Calculated properties

TaMo2N in #12
functional: vdW-DF3-opt1
volume: 13.4 Å³/atom

Ta2W2Ru in I4/mmm
functional: DFT-HSE06
volume: 16.1 Å³/atom

SrMg2PtZn in #107
functional: DFT-PBEsol
volume: 22.4 Å³/atom

alpha-CO, under 0.5 GPa
functional: r2SCAN+D3(BJ)-ATM
volume: 18.9 Å³/atom

Sr3CaSe8 in #3, +2.4% [001] uniaxial strain
functional: SG4
volume: 27.2 Å³/atom

LiLa2AuO2Se2 in #115, biaxially strained by +0.8% in the (001) plane
functional: DFT (LDA)
volume: 18.2 Å³/atom

Bi2AsSe2 in #12
functional: TM
volume: 27.1 Å³/atom

VTaGe4 in #12, under 20 GPa
functional: DFT-PBEsol
volume: 13.6 Å³/atom

PtPdCuSn in #119
functional: DFT-r2SCAN
volume: 15.4 Å³/atom

BaAuIn2Ge in #107
functional: r2SCAN+D3(BJ)
volume: 25.5 Å³/atom

SrLaPd2 in P4/mmm
functional: DFT-PBEsol
volume: 24.4 Å³/atom

Ti5HfSb2 in P-4m2
functional: DFT (LDA)
volume: 17.2 Å³/atom